Crystal & System & Method & Remark & Result \\
\hline
V_O in a-In-Ga-Zn-O (In:Ga:Zn = 1:3:6) & site average & r2SCAN & a learned potential made the glass; probably too shallow; leaves out levels buried in the valence band, so may be too shallow; some of its traps are shallow in r2SCAN, and may ionise in a larger cell & filled Kohn-Sham defect level relative to the conduction band minimum (charge 0) -0.99 eV \\
an O vacancy holding one H in amorphous In-Ga-Zn oxide (In:Ga:Zn = 4:1:1) & mean over 3 sites with 3 In + 1 Zn around the site & HSE06 & a learned potential made the glass; not checked against measurements; leaves out levels buried in the valence band; some of its traps are shallow in r2SCAN, and may ionise in a larger cell & filled Kohn-Sham defect level relative to the conduction band minimum (charge -1) -0.41 eV \\
O vacancy occupied by a single H atom in amorphous In-Ga-Zn-O (In:Ga:Zn = 2:1:2) & site average & HISS & a learned potential made the glass; not checked against measurements; leaves out levels buried in the valence band, so may be too shallow; some of its traps are shallow in r2SCAN, and may ionise in a larger cell & filled Kohn-Sham defect level relative to the conduction band minimum (charge -1) -1.29 eV \\
an O vacancy in amorphous In-Ga-Zn oxide (In:Ga:Zn = 1:1:2) & mean over 4 sites with 2 In + 2 Zn around the O site & HSE06 & a learned potential made the glass; probably too shallow; leaves out levels buried in the valence band; some of its traps are shallow in r2SCAN, and may ionise in a larger cell & filled Kohn-Sham defect level relative to the conduction band minimum (charge 0) -1.30 eV \\
substitutional H on an O site in amorphous gallium zinc oxide (Ga/Zn = 1/2) & site-averaged (4 sites) with 2 Ga + 1 Zn in the surrounding shell & HSE06 & a learned potential made the glass; not checked against measurements; leaves out levels buried in the valence band; some of its traps are shallow in r2SCAN, and may ionise in a larger cell & filled Kohn-Sham defect level relative to the conduction band minimum (charge -1) -1.37 eV \\
interstitial H in amorphous In-Ga oxide (In:Ga = 1:1) & mean over sites & HSE06 (relaxed in HSE06) & a learned potential made the glass; not checked against measurements; leaves out levels buried in the valence band, so may be too shallow; some of its traps are shallow in r2SCAN, and may ionise in a larger cell & filled Kohn-Sham defect level relative to the conduction band minimum (charge -1, as a hydroxyl beside two trapped electrons) -1.17 eV \\
O vacancy occupied by a single H atom in amorphous In-Ga-Zn-O (In:Ga:Zn = 1:2:1) & site average & HSE06 & a learned potential made the glass; not checked against measurements; leaves out levels buried in the valence band, so may be too shallow; some of its traps are shallow in r2SCAN, and may ionise in a larger cell & filled Kohn-Sham defect level relative to the conduction band minimum (charge -1) -1.14 eV \\
interstitial H in a-InGaZnO4 at a reduced density of 5.24 g/cm³ & site average & HSE06 & a learned potential made the glass; not checked against measurements; leaves out levels buried in the valence band, so may be too shallow; some of its traps are shallow in r2SCAN, and may ionise in a larger cell & filled Kohn-Sham defect level relative to the conduction band minimum (charge -1, as a hydroxyl beside two trapped electrons) -1.17 eV \\
vacant O site in amorphous In–Zn oxide (In:Zn = 1:3) & site average & HISS & a learned potential made the glass; leaves out levels buried in the valence band, so may be too shallow; some of its traps are shallow in r2SCAN, and may ionise in a larger cell & filled Kohn-Sham defect level relative to the conduction band minimum (charge 0) -1.28 eV \\
an O vacancy holding one H in amorphous In-Ga-Zn oxide (In:Ga:Zn = 2:3:1) & mean over 6 sites with 1 In + 2 Ga around the site & HSE06 & a learned potential made the glass; not checked against measurements; leaves out levels buried in the valence band; some of its traps are shallow in r2SCAN, and may ionise in a larger cell & filled Kohn-Sham defect level relative to the conduction band minimum (charge -1) -1.18 eV \\
an O vacancy holding one H in amorphous In-Ga oxide (In:Ga = 1:5) & mean over sites & HISS & a learned potential made the glass; not checked against measurements; leaves out levels buried in the valence band, so may be too shallow; some of its traps are shallow in r2SCAN, and may ionise in a larger cell & filled Kohn-Sham defect level relative to the conduction band minimum (charge -1) -2.02 eV \\
H at an interstitial site in a-Ga2O3 & site average & r2SCAN & a learned potential made the glass; not checked against measurements; leaves out levels buried in the valence band, so may be too shallow; some of its traps are shallow in r2SCAN, and may ionise in a larger cell & filled Kohn-Sham defect level relative to the conduction band minimum (charge -1, as a hydroxyl beside two trapped electrons) -1.26 eV \\
V_O in a-In-Ga-Zn-O (In:Ga:Zn = 1:3:2) & site average & HSE06 & a learned potential made the glass; probably too shallow; leaves out levels buried in the valence band, so may be too shallow & filled Kohn-Sham defect level relative to the conduction band minimum (charge 0) -1.86 eV \\
substitutional H on an O site in amorphous gallium zinc oxide (Ga/Zn = 5/1) & site average & HSE06 (relaxed in HSE06) & a learned potential made the glass; not checked against measurements; leaves out levels buried in the valence band, so may be too shallow & filled Kohn-Sham defect level relative to the conduction band minimum (charge -1) -1.93 eV \\
H at an interstitial site in a-In2O3 & site average & DD-PBE0 & a learned potential made the glass; not checked against measurements; leaves out levels buried in the valence band, so may be too shallow; some of its traps are shallow in r2SCAN, and may ionise in a larger cell & filled Kohn-Sham defect level relative to the conduction band minimum (charge -1, as a hydroxyl beside two trapped electrons) -1.07 eV \\
interstitial H in non-crystalline In-Zn oxide of metal ratio In:Zn = 1:5 & site average & HSE06 (relaxed in HSE06) & a learned potential made the glass; not checked against measurements; leaves out levels buried in the valence band, so may be too shallow; some of its traps are shallow in r2SCAN, and may ionise in a larger cell & filled Kohn-Sham defect level relative to the conduction band minimum (charge -1, as a hydroxyl beside two trapped electrons) -0.64 eV \\